Simulation summary

According to DFT-LDA, calcium tungstate (P2/c, monoclinic) has a formation energy of -2.96 eV/atom. As measured, CaWO4 (scheelite, I41/a) has a formation enthalpy of -2.9084 eV/atom (298 K).
At the GGA-PBEsol level, ScAlSi2O7 (C2, monoclinic) shows a formation energy of -3.08 eV/atom.
At the HSE06 hybrid DFT level, Zr3AlCN (P-3m1, trigonal) (remark: doubtful: it includes the strain energy of another functional's geometry) shows a formation energy of -1.14 eV/atom.
At the RPA@PBEsol level, NiCoS2 (P-4m2, tetragonal) (remark: not the ground state; doubtful: it includes the strain energy of another functional's geometry) shows a formation energy of -0.32 eV/atom.